First-principles data

Task: estimate the r²SCAN result for PdNa₂F₄ (space group P2₁/c).
Answer: average volume of sodium atoms by Bader partitioning 8.1 Å³, average volume of palladium atoms by Bader partitioning 17.5 Å³ and average volume of fluorine atoms by Bader partitioning 15.1 Å³

Task: estimate the r²SCAN+rVV10 result for PdK₂CsO₂ (space group Pnnm).
Answer: maximum spin moment within an atomic sphere 0.46 μ_B and E(best non-AM order) − E(best AM order) -0.5 meV per magnetic atom

Q: What does r²SCAN give for Fe₂TiB₄ (space group Immm)?
A: The L* value is 78, the a* (CIELAB colour) is -2, the b* (CIELAB color) is 6 and the chroma C* is 7.

Q: What does r²SCAN+U shifted to the HSE06 gap give for UTl₂NaCl₆ (space group C2/m)?
A: The zero-frequency electronic refractive index is 1.85, the high-frequency dielectric constant is 3.42, the RI at 589 nm is 1.91, the birefringence in the long-wavelength limit is 0.025, the birefringence at a wavelength of 589 nm is 0.031 and the threshold energy for direct absorption of 1 per micrometer is 2.65 eV.

Q: What does r²SCAN+U give for PuMnPbO₅ (space group P1̄)?
A: The theoretical lowest direct bandgap is 0.80 eV and the theoretical band-gap energy (incl. SOC) is 0.69 eV.

Q: What does r²SCAN+rVV10 give for AuSbS₂ (space group C2/c)?
A: The E_form is -0.18 eV per atom.

Q: What does r²SCAN + SOC give for KInSiF6 (space group P312)?
A: The valence-band spin splitting Δv is 4 meV and the spin-orbit-induced spin splitting in the conduction band is 0.00 meV.

Task: estimate the r²SCAN result for Cr₆ScGe₆ (space group Amm2).
Answer: volume dependence of the magnetic moment, ∂ln m/∂ln V 1.82 and bulk modulus under hydrostatic loading 87.2 GPa